{"formula": "tetragonal CNNbTa", "sg": "P4/mmm", "xc": "DFT-PBEsol", "electronic DOS in a window of about ±0.2 eV centered on the Fermi energy [states/eV per atom]": 0.392, "mean Fermi velocity ⟨vF⟩ [10⁵ m/s]": 8.527}
{"formula": "trigonal TaTi", "sg": "P3m1", "xc": "DFT-PBE", "electronic DOS in a window of about ±0.2 eV centered on the Fermi energy [states/eV per atom]": 1.435}
{"formula": "Pb4Ga", "sg": "I4/mmm", "xc": "rSCAN", "remark": "doubtful: the k-mesh, or the interpolation on it, may be too coarse", "electronic DOS in a window of about ±0.2 eV centered on the Fermi energy [states/eV per atom]": 0.446}
{"formula": "orthorhombic Al2Ba3Si2", "sg": "Immm", "case": "(001)-plane biaxial strain: -1%", "xc": "DFT (r2SCAN)", "electronic DOS in a window of about ±0.2 eV centered on the Fermi energy [states/eV per atom]": 0.427, "E_strained − E_unstrained [meV per atom]": 1.814, "average of the two in-plane principal stresses (tension taken as positive) [GPa]": -0.828}
{"formula": "rhombohedral In2NSb", "sg": "R3m", "case": "uniaxial strain ∥ [11-20]: +1.5%, transverse dimensions constant", "xc": "DFT-PBE", "electronic DOS in a window of about ±0.2 eV centered on the Fermi energy [states/eV per atom]": 0.313}
{"formula": "orthorhombic AlCu3", "sg": "Pmmm", "xc": "DFT (r2SCAN)", "electronic DOS in a window of about ±0.2 eV centered on the Fermi energy [states/eV per atom]": 0.267, "mean Fermi velocity ⟨vF⟩ [10⁵ m/s]": 10.65}
{"formula": "tetragonal Ru2Ta3", "sg": "P4/mmm", "case": "(100)-plane biaxial strain: +0.5%", "xc": "DFT-PBE", "electronic DOS in a window of about ±0.2 eV centered on the Fermi energy [states/eV per atom]": 0.957}
{"formula": "GaLiTe2", "case": "2D sheet", "xc": "PW91", "remark": "doubtful", "electronic DOS in a window of about ±0.2 eV centered on the Fermi energy [states/eV per atom]": 0.296}